| Formula | Symmetry | Functional | Result |
|---|---|---|---|
| OsNaO2F2 | P21/c | r²SCAN | Os-site μ_spin magnitude (incl. SOC) 0.86 Bohr magnetons |
| VSnSb | Fmmm | r²SCAN | V-site μ_spin magnitude (incl. SOC) 1.95 Bohr magnetons |
| SnTl2Ce | P4/mmm | r²SCAN | Ce-site μ_spin magnitude (incl. SOC) 1.01 Bohr magnetons |
| Ba2NiFe10Sn2O22 | P-3m1 | r²SCAN+U | Ni-site μ_spin magnitude (incl. SOC) 1.63 Bohr magnetons; net spin moment with SOC 11.99 μB per formula unit |
| Ir3FeZr2 | R-3m | r²SCAN | Fe-site μ_spin magnitude (incl. SOC) 2.90 Bohr magnetons |
| Ir3GdBa4O12 | C2/m | r²SCAN | Gd-site μ_spin magnitude (incl. SOC) 6.77 Bohr magnetons |
| OsKH2Cl8 | P-1 | r²SCAN+rVV10 | Os-site μ_spin magnitude (incl. SOC) 1.54 Bohr magnetons |
| TiNpRbO5 | C2/c | r²SCAN | Np-site μ_spin magnitude (incl. SOC) 1.65 Bohr magnetons; net spin moment with SOC 1.89 μB per formula unit |